| Crystal | Space group | Theory | Density of electronic states g(E) within roughly 0.4 eV on either side of the Fermi level [states/eV per atom] |
|---|---|---|---|
| Ga3Y6Zn2Si | I4mm, #107 | HSE06 | 0.401 |